When GeCTe4 [Cc, no. 9] is calculated with GGA-PBE, the electron effective mass is 0.51 m_e. We ran GGA-PBE on KHF2 [I4/mcm, no. 140] (under uniaxial strain of -0.75% in the [100] direction) and found that its electron effective mass is 0.57 m_e. We ran r²SCAN on h-BN [P63/mmc] (+2% biaxial strain in the (0001) plane) and found that its electron effective mass is 0.54 m_e. We ran GGA-PBE on SrPbTiSnO6 [R3m, no. 160] and found that its electron effective mass is 0.83 m_e.